Calculations on Mg2CdZnS4 (Cm) with HSE06 hybrid DFT yield a calculated band gap of 3.4 eV.
With DFT (PBEsol), we obtain for tetragonal K4Na3AgO4 (I-42m, no. 121) a volume of 16 Å³/atom.